Simulation summary

## Hf₂TiSe₆ in C2/m
rev-vdW-DF2 results
volume: 24.5 Å³ per atom

## LaIr2In2 in I4/mmm
rev-vdW-DF2 results
formation energy: -0.18 eV per atom

## MgPbSnS₃ in P3m1
r2SCAN results
volume: 23.0 Å³ per atom

## ScPdSn in P6̄2m, +2% [0001] uniaxial strain
v2-sregTM results
density of states within about 0.2 eV of the Fermi level: 0.372 states/eV per atom